Q: What does r2SCAN+rVV10 give for rhombohedral As1 Ca1 I1 Zn1 in R3̄m, #166?
A: The heat of formation is -1.17 eV atom⁻¹.

Q: What does r2SCAN+rVV10 give for Y2In3PuTe6 in C2/m?
A: The heat of formation is -1.08 eV atom⁻¹.

Task: estimate the r²SCAN result for orthorhombic Al1 Hf3 O1 in Cmcm, #63.
Answer: heat of formation -1.31 eV atom⁻¹

Q: What does r²SCAN give for Gd5Ir2 in C2/c?
A: The heat of formation is -0.62 eV atom⁻¹.

Q: What does r2SCAN+rVV10 give for tetragonal Bi2 Cu2 In1 O4 S2 in I4/mmm, #139?
A: The heat of formation is -1.08 eV atom⁻¹.

Q: What does r²SCAN give for monoclinic Al1 Ge6 Pr2 in C2/m, #12?
A: The heat of formation is -0.49 eV atom⁻¹.

Task: estimate the r²SCAN result for rhombohedral Al12 Bi2 O27 Sr6 in R3, #146.
Answer: heat of formation -3.13 eV atom⁻¹

Task: estimate the r²SCAN result for tetragonal Pt12 V1 Zr3 in P4/mmm, #123.
Answer: heat of formation -0.95 eV atom⁻¹